PBEsol gives Ga5P2As2Sb (I-4m2) a formation energy from the elements of -0.27 eV per atom.
PBE predicts that a 2D slab of SnS2 (+0.8% uniaxial strain along a shortest lattice vector) has an E_vac − E_CBM of 5.31 eV.
rev-vdW-DF2 predicts that MnPbCl6 (R3) (on the lattice of MnGeCl6) has a net magnetic moment μ of 0.38 μ_B/atom.
rSCAN gives Ruddlesden–Popper Sr3V2O7 (+1% uniaxial strain along [001]) an electronic density of states near the Fermi level (within about 0.4 eV) of 0.306 states/eV per atom.